r2SCAN gives a (010) slab of K3BaTcSb3F24 in Pmm2 (remark: may be polar) a specific surface energy of 0.31 J m-2.

HSE06 predicts that Ac2O3 in P-3m1 has a ΔH_f of -3.41 eV per atom.